Computed values

Ga-doped polar orthorhombic ZrO2 (Pca2₁) with Ga on 6.25% of cation sites and charge-compensating vacancies on 1.56% of O sites, (111) thin film, in-plane biaxial strain 0%, one Zr30Ga2O63 quasirandom supercell, homogeneous ferroelectric switching along the Pbcm path in which O²⁻ penetrates the cation planes
functional: r2SCAN+rVV10
mean travel of the anions relative to the cations: 0.763 Å
effective charge of an anion over its travel: -2.01 e

polar orthorhombic ZrO2 (space group Pca2_1) with 6.25% of the cations replaced by Ba and 12.5% by Ta, cell relaxed to zero stress, single Zr26Ta4Ba2O64 SQS, all units switched together through Pbcm, oxygen penetrating the cation planes
functional: r2SCAN+rVV10
mean travel of the anions relative to the cations: 0.664 Å
effective charge of an anion over its travel: -2.06 e

polar orthorhombic (Pca21) Hf0.5Zr0.5O2 with Zn on 3.12% of the cation sites and compensating vacancies on 1.56% of the O sites, (111) film at +2% biaxial strain, one quasi-random Zr16Hf15ZnO63 cell, uniform polarization reversal through the tetragonal structure
functional: r2SCAN+rVV10
remark: the tetragonal structure is distorted
mean travel of the anions relative to the cations: 0.486 Å
effective charge of an anion over its travel: -1.95 e

Gd-doped polar orthorhombic HfO2 (Pca2₁) with Gd on 6.25% of cation sites and charge-compensating vacancies on 1.56% of O sites, (111) film with ε_xx = ε_yy = +2% in the film plane, one Hf30Gd2O63 SQS supercell, all polar units switched together via the tetragonal phase
functional: r2SCAN+rVV10
remark: the tetragonal structure is no minimum here, so the path may pass by others
mean travel of the anions relative to the cations: 0.494 Å
effective charge of an anion over its travel: -1.93 e

Fe-doped wurtzite AlN with Fe on 16.7% of cation sites, fully relaxed, one Al40Fe8N48 SQS, uniform switching through the layered hexagonal (P6_3/mmc) structure
functional: r2SCAN+rVV10
remark: an electronic state is unsure
mean travel of the anions relative to the cations: 1.186 Å
effective charge of an anion over its travel: -2.80 e

wurtzite GaN co-doped with Be (4.17% of cation sites) and Ge (4.17% of cation sites), fully relaxed, one Ga44Be2Ge2N48 SQS, uniform switching through the layered hexagonal (P6_3/mmc) structure
functional: r2SCAN+rVV10
mean travel of the anions relative to the cations: 1.269 Å
effective charge of an anion over its travel: -2.97 e

wurtzite Al0.67Sc0.33N co-doped with Ca (4.17% of cation sites) and Ti (4.17% of cation sites), fully relaxed, one Al28Sc16Ti2Ca2N48 SQS, uniform switching through the layered hexagonal (P6_3/mmc) structure
functional: r2SCAN+rVV10
mean travel of the anions relative to the cations: 1.024 Å
effective charge of an anion over its travel: -3.06 e